Calculated properties

Within harmonic transition-state theory on rev-vdW-DF2, the loss of one H atom from adsorbed CH3CH(CH3)OH to the Ru(0001) surface, leaving CH3CH(CH2)OH* and H*, at a PF3 precoverage of 2.9 per nm² (1.02 nm² of surface per periodic cell) (remark: this method missed its lab check on clean surfaces' barriers; may be too fast, as any rise to the separated fragments isn't counted) is found to have a log10 of the forward rate constant in s⁻¹ at 200 °C of 7.1, a log10 of the forward rate constant in s⁻¹ at 300 °C of 7.9 and a log10 of the forward rate constant in s⁻¹ at 400 °C of 8.5.

Within transition-state theory on r2SCAN+rVV10, the reaction C=C + NH3 → C(NH2)-CH of one molecule with one C=C bond in hydrogenated amorphous carbon (a-C:H) with 36% H (modelled as C96H54) (at one 1.36 Å bond picked for a low transition state, with the attacked C bonded to 3 C, and the double bond's other C to 3 C at angles of 117° and 124° to the bond) (remark: not checked against measurements; the glass is a bond-switching model; no tunnelling or back reaction) is found to have a log10 prefactor (s⁻¹, incl. ZPE term, 900 °C) of 12.4.

Within r2SCAN+rVV10, the band of the Mo-S stretch of SH bonded to Mo (mixed with the Mo-Cl stretch of Cl bonded to Mo; one mode per cell) at the reacting site after the step O-MoCl4* + H2S → O-MoCl3(SH)* + HCl (earlier: MoCl5 binds at O-H and loses Cl as HCl) on α-cristobalite SiO2(101) with 4.9 single silanols per nm² (1.6 nm² cell) (remark: the product may have lower forms) is found to have an average interatomic distance in the bonds that stretch of 2.282 Å, a bond-projected interatomic force constant in Cartesian coordinates of 13.6 eV/Å² and a proportion of the band due to the named motion of 45 %.

Within CCSD(T)//ωB97X-D3(BJ), gaseous FeF(CO)3 (name: tricarbonylfluoroiron) (remark: not checked against measurements; a ground state's spin is unsure) is found to have a vertical IE of 8.03 eV, a vertical EA of 1.71 eV and an AEA of 2.54 eV.

A surface O atom (bonded to 2 Zr, and to Zr of the adsorbate; 0.3 Å below the adsorbate-free surface's top heavy atom) beside the adsorbed product of the step O-H* + (O)2Zr(NMe2)2* → (O)3Zr(NMe2)* + HNMe2 (earlier: Zr(NMe2)4 binds at O-H and loses NMe2 as HNMe2, then the grafted group loses NMe2 as HNMe2 to another O-H) on hydroxylated (-111) face of monoclinic-phase ZrO2 bearing 4.5 bridging OH groups per square nanometer (θ = 0.75 nm⁻²) was studied in r2SCAN ΔSCF on r2SCAN+rVV10 geometries (remark: its lab check passed, but had no case like this; the product may have lower forms), where its O 1s core ionization energy (relative to the vacuum level of the surface with no adsorbate, calibrated using one experimental peak) equals 534.43 eV, its ΔE_B(O 1s) relative to the substrate line equals -0.23 eV, its O 1s CLS in the initial-state approximation, relative to the substrate peak equals -0.23 eV and its O 1s final-state shift vs. the substrate line equals 0.00 eV.

Within r2SCAN on HSE06 geometries, Al incorporated on the Si sublattice neighboring Al incorporated on the Si sublattice in 4H-SiC (4H polytype, charge -1, spin 1/2, on the hexagonal site of Si and the hexagonal site of Si, about Cs symmetry, nucleus: Si with 4 C at 1.83 to 1.90 Å, 1.83 Å from the atom with the most spin, mean of 2 alike) is found to have an atomic spin population (Voronoi partitioning) of 0.000 electrons.

Within r²SCAN, an unsupported 0.71-nm-thick nanosheet with (111) faces, made of Ag in Fm-3m, No. 225 (3-atomic-layer slab, ordered O adsorption on the top side at a coverage of 6.9 × 10¹⁴ atoms/cm²) (remark: magnetic here, unlike the bulk, perhaps spuriously) is found to have a highest atom-resolved magnetic moment of 0.47 Bohr magnetons, an algebraically smallest magnetic moment on any atom (largest moment defined as positive) of 0.01 Bohr magnetons and a sum of local magnetic moments per 7-atom cell of 0.68 Bohr magnetons.

An O atom (bonded to 1 In, 1 Ga and 1 Zn; to 2 In, 1 Ga and 1 Zn without the defect; 2.83 Å from the defect) at interstitial H (charge -1; as a hydroxyl; nearest metals Zn at 2.3 Å, In at 2.6 Å, Ga at 2.8 Å, In at 2.9 Å and Zn at 3.0 Å) in amorphous oxide with a metal composition of In:Ga:Zn = 5:1:3 was studied in LAK on r2SCAN geometries (remark: such values missed their lab check; a learned potential made the glass; it may ionize in a larger cell; metals trap two of the electrons, and in HSE06 such forms are almost never as stable as charge +1), where its ¹⁷O NMR quadrupolar coupling parameter C_Q equals 4.98 MHz.

Within ωB97X-D3(BJ), the gas-phase protolysis Pt(CH3)2CpCl + HCl → Pt(CH3)CpCl2 + CH4 is found to have a reaction entropy change ΔS at 298 K and a pressure of 1 bar of -8.6 J/(mol K) and a vibrational zero-point term in Δ_rH of 6.3 kJ/mol.

An O atom (bonded to 4 In; 3.28 Å from the defect) at an O vacancy holding one H (charge +1; as H on metal; the missing O was bonded to 4 In; nearest metals In at 2.1 Å, In at 2.3 Å, In at 2.5 Å, In at 2.6 Å and Ga at 3.3 Å) in amorphous oxide with a metal composition of In:Ga:Zn = 4:1:1 was studied in r²SCAN (remark: such values missed their lab check; a learned potential made the glass), where its ¹⁷O NMR quadrupolar coupling parameter C_Q equals 3.00 MHz and its electric field gradient asymmetry parameter equals 0.66.

a threefold-coordinated Ge with two Si and one Ge neighbours and an unpaired dangling bond, near SiO2 on relaxed Si0.75Ge0.25(001) (0.9 Å into the Si0.75Ge0.25 from interface 1, total charge 0, reaction: Ge• + HF → Ge-F + H) was studied in r2SCAN + transition-state theory with a kT/h prefactor (remark: one path at one site in one model; the released atom ends up bonded, not free; not checked against measurements), where its log10(k_f/s⁻¹) with zero-point energy correction at 125 °C equals -0.3 and its log10(k_f/s⁻¹) with zero-point energy correction at 400 °C equals 5.3.

An O-site vacancy neighboring Al incorporated on the La sublattice in A-La2O3 (q = 0, 4-fold coordinated O site, host O–La bond lengths 2.37–2.45 Å) was studied in r²SCAN (remark: such values missed their lab check, which had only other elements), where its initial-state La 3d BE shift vs. pristine bulk (one atom, 2.8 Å from defect center) equals -0.03 eV, its initial-state La 3d BE shift vs. the perfect crystal (avg. of 2 atoms, 3.1 Å from defect center) equals 0.15 eV, its initial-state La 3d BE shift vs. pristine bulk (one atom, 3.8 Å from defect center) equals 0.10 eV, its initial-state La 3d BE shift vs. the perfect crystal (avg. of 2 atoms, 3.9 Å from defect center) equals 0.01 eV and its initial-state La 3d BE shift vs. the perfect crystal (avg. of 2 atoms, 5.6 Å from defect center) equals -0.35 eV.

Within LAK ΔSCF on r2SCAN geometries, a Ga atom (neighbours O at 1.82, 1.87, 1.95, 2.12 and 2.19 Å; nearest metal In at 3.06 Å) in amorphous indium gallium oxide with an atomic In:Ga ratio of 2:1 (defect-free, melt-quenched sample 3) (remark: not checked against measurements; a learned potential made the glass) is found to have a gallium 2p core-level binding energy minus its mean value in the film without defects of -0.04 eV.

CHCO on Ir(100) was studied in rev-vdW-DF2, where its shortest C–Ir bond length between adsorbate and surface equals 2.08 Å, its intra-adsorbate C–H bond length equals 1.10 Å, its r(C–C) within the adsorbate equals 1.48 Å and its intra-adsorbate C–O bond length equals 1.21 Å.

Within r2SCAN on r2SCAN+rVV10 geometries, a surface Hf atom (bonded to 4 O and 2 H, and to Si of the adsorbate; 0.8 Å below the adsorbate-free surface's top heavy atom) beside intact adsorbed trisilylamine on clean (001)-oriented monoclinic HfO2 surface (θ = 0.95 nm⁻²) (remark: the surface is metastable, as it has a lower form; at best metastable, as a reacted form is lower; a bond of the surface opens) is found to have a ground-state partial charge on Hf from Bader analysis of 2.45 e and a Bader charge of Hf with the core hole (hole charge included) of 2.53 e.

a single Co adatom on fcc Co(111) was studied in RPBE (remark: the same calculation in r2SCAN+rVV10 missed its lab check on barriers), where its E_a for hopping along the fast-diffusion direction equals 0.128 eV.

An O atom (bonded to 1 In, 1 Ga and 1 Zn; 3.58 Å from the defect) at an O vacancy holding one H (charge -1; as H on metal; the missing O was bonded to 1 In, 1 Ga and 2 Zn; nearest metals Zn at 1.6 Å, Zn at 1.8 Å, Ga at 2.2 Å, In at 2.3 Å and Zn at 2.6 Å) in amorphous oxide with a metal composition of In:Ga:Zn = 1:3:6 was studied in r²SCAN (remark: such values missed their lab check; a learned potential made the glass; it may ionize in a larger cell; metals trap two of the electrons, and in HSE06 such forms are almost never as stable as charge +1), where its ¹⁷O NMR quadrupolar coupling parameter C_Q equals 2.82 MHz and its electric field gradient asymmetry parameter equals 0.47.

Within r2SCAN+rVV10, one HCl molecule in GeSe2 glass (deepest energy well in a single cell, centered 3.39 Å from the closest atom of the undisturbed matrix, with a closest contact of 2.34 Å between H and Se) (remark: not checked against measurements; a learned potential made the glass) is found to have a binding energy of the dissolved species in the host (free gas as zero, negative if bound) of -0.46 eV and a zero-point correction to the dissolution energy of 0.04 eV.

Within PBEsol, CaO in Fm-3m (in shear on (001) along [110], other stresses relaxed) is found to have a true shear stress at a shear strain of 1.4% of 1.08 GPa, a true shear stress at a shear strain of 3.5% of 2.70 GPa, a true shear stress at a shear strain of 7% of 5.28 GPa, a true shear stress at a shear strain of 10.5% of 7.64 GPa, a true shear stress at a shear strain of 14% of 9.69 GPa and a true shear stress at a shear strain of 17.5% of 11.3 GPa.

Within ωB97M-V/SMD//B3LYP-D4, oxidation of Si(SiH3)2F-H at its Si-H bond by H2O2 with added HCl in aqueous solution (cluster model of Si) (1 mol dm⁻³ preassociated etchant, 3 further water molecules treated explicitly, oxidation in more than one elementary step) (remark: this method missed its lab check) is found to have a gas-phase electronic energy component of the Gibbs free energy of activation at 25 °C of 112.1 kJ/mol, a solvation part of ΔG_act (continuum model, T = 25 °C) of -49.0 kJ/mol, a ΔZPE‡ at 25 °C of 0.2 kJ/mol, a thermal enthalpy contribution to ΔG‡ at 25 °C of 0.8 kJ/mol and a contribution of the entropy of activation to ΔG‡ at 25 °C (−TΔS‡) of 50.7 kJ/mol.

An O atom (bonded to 3 In; 3.38 Å from the defect) at interstitial H (charge -1; as a hydroxyl; nearest metals Zn at 2.5 Å, In at 2.7 Å, Zn at 2.7 Å, Zn at 2.8 Å and In at 3.1 Å) in amorphous oxide with a metal composition of In:Ga:Zn = 2:1:3 was studied in HSE06 on r2SCAN geometries (remark: such values missed their lab check; a learned potential made the glass; metals trap two of the electrons, and in HSE06 such forms are almost never as stable as charge +1; includes a lasting rearrangement of the glass), where its ¹⁷O NMR quadrupolar coupling parameter C_Q equals 4.67 MHz.

the reaction Mo(CH2CHCHCH2)3* → Mo(CH2CHCHCH2)2(CH2CHCHCH)* + H* on Mo(110) was studied in r2SCAN+rVV10//rev-vdW-DF2 (remark: this method puts whole depositions too far uphill), where its reaction energy relative to isolated adsorbed species, without coadsorbate interactions equals -1.13 eV.

The etch step (*Si)GeF3 + HF(g) → *SiH + GeF4(g) (HF breaking the last Ge-Si back bond; once the site has reacted with 2 F2) on Si0.5Ge0.5(100)-(2×1):F (one F per dimer atom) (at the Ge that starts bonded to F at 1.70, F at 1.76, F at 1.76, F at 2.27 and Si at 2.37 Å, whose 2.37 Å bond breaks, 1.22 nm² cell) was studied in r2SCAN+rVV10 (remark: one random arrangement of the alloy), where its change in surface-normal dipole per cell at the TS vs. the pre-reaction surface (outward positive) equals 0.01 e Å, its charge q on the reacting Si at the TS geometry by Hirshfeld partitioning equals -0.02 e, its charge q on the reacting Ge at the TS geometry by Hirshfeld partitioning equals 0.58 e, its charge q on the reacting F at the TS geometry by Hirshfeld partitioning equals -0.11 e and its charge q on the reacting H at the TS geometry by Hirshfeld partitioning equals 0.04 e.

CH3O(ads) → HCHO(ads) + H(ads) on Al-terminated Ni2Al3(10-11) was studied in optB88-vdW//rev-vdW-DF2 (remark: the same calculation in rev-vdW-DF2 missed its lab check; the saddle is mainly another motion than the bond's breaking), where its E_a from the adsorbed reactant equals 1.59 eV.